DFT results

Calculations on Fe2Cl13 (P-1) with r2SCAN+U+rVV10 yield a formation enthalpy of -0.49 eV/atom.
With r²SCAN, we obtain for Y2Ti2Si2C (I4/mmm) a formation enthalpy of -0.88 eV/atom.
Calculations on Cr2Mg2O7 (P-1, no. 2) with r2SCAN+U yield a formation enthalpy of -2.30 eV/atom.
Calculations on NbBa2SbO6 (Pmmn, no. 59) with r²SCAN yield a formation enthalpy of -2.70 eV/atom.
Calculations on AgCu2Pd (Cmmm, no. 65) with r²SCAN yield a formation enthalpy of -0.03 eV/atom.
Calculations on Pd2PtCu6 (C2/m) with r²SCAN yield a formation enthalpy of -0.12 eV/atom.
With r²SCAN, we obtain for GaNi8Hf3 (R3m, no. 160) a formation enthalpy of -0.46 eV/atom.
Calculations on Pt3YSi (P4mm, no. 99) with r²SCAN yield a formation enthalpy of -1.16 eV/atom.